Simulation summary

Task: estimate the HSE06 hybrid DFT result for an N atom (bonded to 1 Al at 1.89 Å and 3 Ga at 1.95 to 1.96 Å; 5.9 Å into the Al0.25Ga0.75N from the interface at the N face (000-1) of Al0.25Ga0.75N) in a stack of Si3N4 on the polar faces of Al0.25Ga0.75N (remark: one small model of the interface).
Answer: q_N (IAO, ground state) -0.91 e

Task: estimate the HSE06 hybrid DFT result for an added N atom (bonded to 2 Al at 1.86 to 1.91 Å, 1 Ga at 1.95 Å and 1 Zn at 1.99 Å; 1.3 Å into the amorphous Al2O3 from the interface) at an O vacancy with 2 N in place of 2 O beside it (charge +2; 1.2 Å into the amorphous Al2O3 from the interface) in a stack of amorphous Al2O3 on amorphous InGaZn4O7 (remark: one small model of the interface; includes a wider rearrangement of the stack).
Answer: q_N (IAO, ground state) -1.15 e

Task: estimate the HSE06 hybrid DFT result for an added N atom (bonded to 3 Si at 1.79 to 1.85 Å; 1.2 Å into the Si from the interface) at a Si dangling bond (backed by three Si, a model of the Pb1 centre) with N in place of the Si (charge 0; 1.2 Å into the Si from the interface) in a stack of SiO2 on Si(001) (remark: one small model of the interface).
Answer: q_N (IAO, ground state) -1.02 e

Q: What does HSE06 hybrid DFT give for an added N atom (bonded to 1 H at 1.02 Å, 2 In at 2.07 to 2.10 Å and 1 Hf at 2.25 Å; 0.7 Å into the amorphous In2O3 from the interface) at an O vacancy with added NH (charge 0; 1.0 Å into the amorphous In2O3 from the interface) in a stack of amorphous HfO2 on amorphous In2O3 (remark: one small model of the interface)?
A: The q_N (IAO, ground state) is -0.91 e.

Q: What does HSE06 hybrid DFT give for an N atom (bonded to 1 F at 1.43 Å and 2 Si at 1.71 to 1.73 Å; bonded to the added F; 0.7 Å into the amorphous Si3N4 from the interface) at an N dangling bond (backed by two Si) with added F (charge 0; at the interface) in a stack of Si3N4 on (001) silicon (remark: one small model of the interface)?
A: The q_N (IAO, ground state) is -0.57 e.

Task: estimate the HSE06 hybrid DFT result for an N atom (bonded to 4 Ga at 1.90 to 2.05 Å; 5.2 Å from the defect's centre; 0.8 Å into the GaN from the interface at the N face (000-1) of GaN) at an N vacancy (charge +1; 5.9 Å into the GaN from the interface at the N face (000-1) of GaN) in a stack of SiO2 on polar-face GaN (remark: one small model of the interface).
Answer: q_N (IAO, ground state) -0.88 e

Q: What does HSE06 hybrid DFT give for an N atom (bonded to 3 Ga at 1.97 to 2.02 Å and 1 Al at 2.04 Å; 2.6 Å from the defect's centre; 0.7 Å into the Al0.25Ga0.75N from the interface at the N face (000-1) of Al0.25Ga0.75N) at an O vacancy (charge +2; 1.1 Å into the amorphous Al2O3 from the interface at the N face (000-1) of Al0.25Ga0.75N) in a stack of Al2O3 film on the Al0.25Ga0.75N(0001) substrate (remark: one small model of the interface; the glass has partly ordered; includes a wider rearrangement of the stack)?
A: The q_N (IAO, ground state) is -0.86 e.

Q: What does HSE06 hybrid DFT give for an N atom (bonded to 1 Si at 1.89 Å and 3 Ga at 1.93 to 2.01 Å; 0.8 Å into the GaN from the interface at the N face (000-1) of GaN) in a stack of Al2SiO5 film on the GaN(0001) substrate (remark: one small model of the interface)?
A: The q_N (IAO, ground state) is -0.87 e.

Task: estimate the HSE06 hybrid DFT result for an N atom (bonded to 3 Si at 1.73 to 1.78 Å; 6.6 Å into the amorphous Si3N4 from the interface) in a stack of SiO2-on-Si3N4 structure (model no. 2) (remark: one small model of the interface).
Answer: q_N (IAO, ground state) -1.14 e

Task: estimate the HSE06 hybrid DFT result for an N atom (bonded to 3 Si at 1.75 to 1.79 Å; 4.7 Å into the amorphous Si3N4 from the interface) in a stack of Si3N4 film on the GaN(1-100) substrate (remark: one small model of the interface).
Answer: q_N (IAO, ground state) -1.08 e